1. BiLi2RbCs3As (P3m1, No. 156): MACE-MPA-0 (machine-learned potential) elastic constant C11 9.79 GPa, elastic constant C12 15.99 GPa, elastic constant C13 6.52 GPa, elastic constant C33 10.21 GPa, elastic constant C44 5.72 GPa
2. AlIn5P2As4 (P4mm, No. 99), uniaxial strain ∥ [110]: +2%, transverse dimensions constant: DFT-HSE06 calculated band gap 0.00 eV
3. NbSe2Cl2, sheet, -1% uniaxial strain in its plane, at right angles to a shortest lattice vector: HLE17 electron affinity 5.44 eV
4. In7GaSe4S4 (P3m1), +1.5% biaxial strain in the (0001) plane: HSE06+D3(BJ) calculated smallest direct gap 1.124 eV
5. Al4Cu2Ir (Cmmm, No. 65): BEEF-vdW density of states within about 0.2 eV of the Fermi level 0.254 states/eV per atom, shear modulus (Hill average) 82.18 GPa, Young's modulus (Hill average) 204.2 GPa, Poisson's ratio (Hill average) 0.242, longitudinal speed of sound in a polycrystal 5.936 km/s, transverse speed of sound in a polycrystal 3.462 km/s
6. Fe2YGeP (I4mm, No. 107), under uniaxial strain of +2.4% in the [110] direction: DFT-r2SCAN density of states within about 0.2 eV of the Fermi level 0.495 states/eV per atom, energy relative to the unstrained cell 6.899 meV/atom, uniaxial stress, positive in tension 6.283 GPa
7. Al3AgIn4 (P4/mmm, No. 123): DFT-HSE06 density of states within about 0.2 eV of the Fermi level 0.376 states/eV per atom, elastic constant C11 58.76 GPa, elastic constant C12 44.35 GPa, elastic constant C13 58.18 GPa, elastic constant C33 49.71 GPa, elastic constant C44 -3.48 GPa
8. C6H14O5 (C2, No. 5), at 3 GPa: HSE06+D3 mean electron effective mass 2.94 m_e
9. CoPt2 (I4/mmm), +2% biaxial strain in the (001) plane: WC density of states within about 0.2 eV of the Fermi level 0.968 states/eV per atom, mean Fermi velocity 4.097 10⁵ m/s, spin polarisation near the Fermi level -50.30 %, largest spin moment on one atom 1.982 μB
10. TaSi (Cmmm, No. 65): PET-OMat-S (machine-learned potential) volume 15.9 Å³/atom
11. FeTiAs (P-62m, No. 189): PET-OMat-S (machine-learned potential) formation energy -0.65 eV/atom
12. AgPd2La2 (Cmmm, No. 65): DFT (LDA) calculated band gap 0.00 eV
13. Pd2ZrMg (I-4m2, No. 119): r2SCAN-L density of states within about 0.4 eV of the Fermi level 0.730 states/eV per atom
14. WMoSi3C5 (R3m): PBEsol+DMFT largest lasting moment of a d shell in the paramagnet 0.131 μB, largest instantaneous moment of a d shell 1.741 μB, mass enhancement of the quasiparticles 1.055
15. Hg4Zn3Te7 (R3m), R3m order with 43% unlike pairs: PET-OMAD-S (machine-learned potential) formation energy -0.23 eV/atom
16. InMnNb2 (P4/mmm, No. 123): MACE-MPA-0 (machine-learned potential) bulk modulus 131 GPa